First-principles data

formula	system	functional	remark	result
polar Pca2₁ phase of ZrO2 with 6.25 cat.% La and compensating vacancies on 1.56% of O sites	(111) film, +2% biaxial strain, one Zr30La2O63 SQS	LDA	not checked against measurements	⟨ε^S⟩, static relative permittivity 29.6; static dielectric constant perpendicular to the film plane at constant strain 29.1; ε_∞ (mean) 5.44; static relative permittivity ε_r along the long axis a at constant strain 23.6; ε_22^S (static) 30.3; static dielectric tensor component ε_33 at fixed strain, with 3 along the polar axis c 34.8
P21/c monoclinic phase of ZrO2 with La dopants on 6.25% of cation sites and Ta co-dopants on 6.25%	zero stress, one Zr28La2Ta2O64 special quasirandom structure (SQS)	LDA	-	⟨ε^S⟩, static relative permittivity 20.7; ε_min^S (static, smallest principal value) 16.7; intermediate principal static κ at fixed strain 21.8; largest principal static dielectric constant at fixed strain 23.7
Al-doped polar orthorhombic (Pca2_1) Hf0.5Zr0.5O2 with Al on 6.25% of cation sites, compensating vacancies on 1.56% and uncompensated vacancies on 1.56% of the O sites	zero stress, one Hf15Zr15Al2O62 special quasirandom structure (SQS)	HSE06	not checked against measurements	⟨ε^S⟩, static relative permittivity 23.7; ε_∞ (mean) 4.62; static relative permittivity ε_r along the long axis a at constant strain 20.0; ε_22^S (static) 24.8; static dielectric tensor component ε_33 at fixed strain, with 3 along the polar axis c 26.2
tetragonal (P42/nmc) HfO2 with Ce on 12.5% of the cation sites	clamped to the polar phase's (001) plane at 0% biaxial strain, in its own lowest orientation, one quasi-random Hf28Ce4O64 cell	r²SCAN	the same calculation in r2SCAN+rVV10 missed its lab check; the tetragonal cell is distorted, and is tetragonal only on average	⟨ε^S⟩, static relative permittivity 37.6; zero-frequency out-of-plane permittivity, strain-clamped, with in-plane fourfold axis 42.0; ε_min^S (static, smallest principal value) 21.8; intermediate principal static κ at fixed strain 36.2; largest principal static dielectric constant at fixed strain 54.6
monoclinic HfO2, space group P21/c, doped with aluminum (12.5% of cation sites) and containing 3.12% compensating oxygen vacancies	in-plane cell vectors of the polar phase's (001) plane scaled by -2% biaxial strain, own orientation of lowest energy, one special quasi-random Hf28Al4O62 cell	r²SCAN	not checked against measurements	⟨ε^S⟩, static relative permittivity 17.4; static ε^S_33 in the film frame, long axis along the normal and twofold axis in the plane 14.6; ε_∞ (mean) 4.43; ε_min^S (static, smallest principal value) 14.4; intermediate principal static κ at fixed strain 17.4; largest principal static dielectric constant at fixed strain 20.5
m-HfO2 (space group P21/c) with substitutional Y at 6.25% and Ti at 3.12% of cation sites plus charge-compensating vacancies at 1.56% of O sites	zero stress, one Hf29Y2TiO63 special quasirandom structure (SQS)	r2SCAN+rVV10	-	⟨ε^S⟩, static relative permittivity 17.4; ε_min^S (static, smallest principal value) 14.8; intermediate principal static κ at fixed strain 17.9; largest principal static dielectric constant at fixed strain 19.4
P42/nmc tetragonal HfO2 containing 6.25% silicon on the metal sites	zero stress, one Hf30Si2O64 special quasirandom structure (SQS)	PBEsol	the same calculation in r2SCAN+rVV10 missed its lab check; the tetragonal cell is distorted, and is tetragonal only on average; the cell is held, and may deform if free; functionals disagree widely	⟨ε^S⟩, static relative permittivity 45.2; ε_min^S (static, smallest principal value) 20.3; intermediate principal static κ at fixed strain 47.2; largest principal static dielectric constant at fixed strain 68.2
m-HfO2 (space group P21/c) with substitutional Y at 6.25% and Gd at 6.25% of cation sites plus charge-compensating vacancies at 3.12% of O sites	zero stress, one Hf28Y2Gd2O62 special quasirandom structure (SQS)	r²SCAN	-	⟨ε^S⟩, static relative permittivity 17.6; ε_min^S (static, smallest principal value) 15.3; intermediate principal static κ at fixed strain 18.0; largest principal static dielectric constant at fixed strain 19.6
m-ZrO2 (space group P21/c) with substitutional La at 3.12% and Y at 3.12% of cation sites plus charge-compensating vacancies at 1.56% of O sites	zero stress, one Zr30LaYO63 special quasirandom structure (SQS)	HSE06	-	⟨ε^S⟩, static relative permittivity 19.7; ε_min^S (static, smallest principal value) 17.0; intermediate principal static κ at fixed strain 20.6; largest principal static dielectric constant at fixed strain 21.7
monoclinic (P21/c) HfO2 with Sc on 6.25% of the cation sites and compensating vacancies on 1.56% of the O sites	clamped to the polar phase's (111) plane at +2% biaxial strain, in its own lowest orientation, one quasi-random Hf30Sc2O63 cell	PBEsol	not checked against measurements	⟨ε^S⟩, static relative permittivity 19.0; out-of-plane static permittivity at fixed strain, long axis about 55° and twofold axis about 55° from the film normal, with the normal inside the obtuse monoclinic angle 19.6; ε_∞ (mean) 5.07; ε_min^S (static, smallest principal value) 16.0; intermediate principal static κ at fixed strain 20.1; largest principal static dielectric constant at fixed strain 21.0
a (100) superlattice of rutile TiO2 and SnO2	5 and 1 cation planes in turn, stress-free, space group P2/m, the ideal rutile cell's axes, single domain at 0 K and fixed strain	LDA	the same calculation in r2SCAN+rVV10 missed its lab check; the rutile cell can't hold a distortion that may lower it; functionals disagree on whether it's polar; undoped rutile TiO2 comes out much too soft	isotropic average of the static dielectric tensor 313; static ε_r normal to the layers 55.6; a-axis static dielectric constant 55.6; static permittivity in the b direction 103; total (ionic + electronic) dielectric constant in the c direction 780
tetragonal-phase HfO2 with space group P42/nmc	pinned to the (101) surface mesh of the polar phase at +1% biaxial strain, own lowest-energy film orientation	r²SCAN	the same calculation in r2SCAN+rVV10 missed its lab check; functionals disagree widely	⟨ε^S⟩, static relative permittivity 111.5; static κ normal to the film at fixed strain, fourfold axis about 45° off the film normal 88.0; ε_min^S (static, smallest principal value) 16.5; intermediate principal static κ at fixed strain 146.9; largest principal static dielectric constant at fixed strain 171.0